Calculated properties

compound  case  theory  remark  result
reaction of WO(OH)2Cl2 with H2O to form WO(OH)3Cl and HCl in the gas phase  -  r²SCAN-D4//ωB97X-D3(BJ)  the same calculation in ωB97M-V missed its lab check on transition metals' reaction enthalpies  ΔH of reaction at 298 K 12.5 kJ/mol
reaction of SiHCl2N(CH3)2 with HCl to form SiCl3N(CH3)2 and H2 in the gas phase  -  PBE0-D3(BJ)//ωB97X-D3(BJ)  -  ΔH of reaction at 298 K -79.6 kJ/mol
abstraction reaction of Al(CH3CH(CH3)O)(CH3)2 with O in the gas phase, yielding Al(CH3CH(CH2)O)(CH3)2 and OH  -  r²SCAN-D4//ωB97X-D3(BJ)  -  ΔH of reaction at 298 K -26.4 kJ/mol
the gas-phase abstraction Rh(Me-amd)(CO)2 + Br → Rh(CH3NC(CH3)NCH2)(CO)2 + HBr  Me-amd: N,N'-dimethylacetamidinate  r²SCAN-D4//ωB97X-D3(BJ)  the same calculation in ωB97M-V missed its lab check on transition metals' reaction enthalpies  ΔH of reaction at 298 K -26.0 kJ/mol
gas-phase ligand exchange between SiH2(CH3)2 and BH3 to form SiH3CH3 and BH2CH3  -  PW6B95-D3(BJ)//ωB97X-D3(BJ)  not checked against measurements  ΔH of reaction at 298 K -15.2 kJ/mol
the gas-phase protolysis Ti(CH3CH(CH3)O)4 + CH3OH → Ti(CH3CH(CH3)O)3(CH3O) + CH3CH(CH3)OH  -  PW6B95-D3(BJ)//ωB97X-D3(BJ)  the same calculation in ωB97M-V missed its lab check on transition metals' reaction enthalpies  ΔH of reaction at 298 K 4.8 kJ/mol
formation of AlF2 and GeH3F from AlF3 and GeH3 via gas-phase abstraction  -  PW6B95-D3(BJ)//ωB97X-D3(BJ)  -  ΔH of reaction at 298 K 106.4 kJ/mol
vapor-phase conversion of Ti(CH3)Cl3 to Ti(CH3CH(CH3)O)(CH3)Cl2 by protonolysis with CH3CH(CH3)OH (byproduct HCl)  -  CCSD(T)//ωB97X-D3(BJ)  the same calculation in ωB97M-V missed its lab check on transition metals' reaction enthalpies  ΔH of reaction at 298 K -17.0 kJ/mol
reaction of SiHI2NH2 with NH3 to form SiI2(NH2)2 and H2 in the gas phase  -  ωB97M-V//ωB97X-D3(BJ)  -  ΔH of reaction at 298 K -66.1 kJ/mol; ΔGr at 1 bar and 100 °C -50.7 kJ/mol; ΔGr at 1 bar and 200 °C -47.2 kJ/mol; ΔGr at 1 bar and 300 °C -44.1 kJ/mol; ΔGr at 1 bar and 400 °C -41.4 kJ/mol
vapor-phase conversion of Ir(CH2CHCH2)(CO)3 into IrH(CH2CHCH2)I(CO)3 via HI oxidative addition  -  PBE0-D3(BJ)//ωB97X-D3(BJ)  the same calculation in ωB97M-V missed its lab check on transition metals' reaction enthalpies; the path may end in a higher isomer of the product  ΔH of reaction at 298 K -64.0 kJ/mol
the gas-phase ligand exchange PtH(MeCp)(CH3)2 + SiH4 → PtH2(MeCp)(CH3) + SiH3CH3  -  PW6B95-D3(BJ)//ωB97X-D3(BJ)  not checked against measurements  ΔH of reaction at 298 K -60.0 kJ/mol
the gas-phase oxidative addition Ru(tmm)(CO)2 + N2H4 → Ru(NH2)2(tmm)(CO)2  tmm: trimethylenemethane  r²SCAN-D4//ωB97X-D3(BJ)  the same calculation in ωB97M-V missed its lab check on transition metals' reaction enthalpies; a species has a lower, rearranged form; the path may end in a higher isomer of the product  ΔH of reaction at 298 K 2.9 kJ/mol
vapor-phase conversion of RuCl2(CO)2 into RuH(CH3)Cl2(CO)2 via CH4 oxidative addition  -  ωB97M-V//ωB97X-D3(BJ)  this method missed its lab check on transition metals' reaction enthalpies; a species has a lower, rearranged form  ΔH of reaction at 298 K 78.3 kJ/mol; ΔGr at 1 bar and 100 °C 128.7 kJ/mol; ΔGr at 1 bar and 200 °C 142.1 kJ/mol; ΔGr at 1 bar and 300 °C 155.3 kJ/mol; ΔGr at 1 bar and 400 °C 168.1 kJ/mol
reaction of HfH3(CH3O) with H2 to form HfH4 and CH3OH in the gas phase  -  CCSD(T)//ωB97X-D3(BJ)  the same calculation in ωB97M-V missed its lab check on transition metals' reaction enthalpies  ΔH of reaction at 298 K 223.9 kJ/mol
the gas-phase protolysis Nb(NH2)Cl4 + NH3 → Nb(NH2)2Cl3 + HCl  -  PBE0-D3(BJ)//ωB97X-D3(BJ)  the same calculation in ωB97M-V missed its lab check on transition metals' reaction enthalpies  ΔH of reaction at 298 K 47.9 kJ/mol
the gas-phase oxidative addition NbHCp2 + H2 → NbH3Cp2  -  r²SCAN-D4//ωB97X-D3(BJ)  the same calculation in ωB97M-V missed its lab check on transition metals' reaction enthalpies  ΔH of reaction at 298 K -90.3 kJ/mol